First-principles data

Ag$_{3}$Ti$_{2}$ (space group I4/mmm, no. 139), at 5 GPa | rMS-RPBEl | density of states within about 0.2 eV of the Fermi energy: 0.647 states/eV per atom | spin polarization around the Fermi energy: 4.71 % | largest single-site spin moment (m$_{max}$): 0.775 Bohr magnetons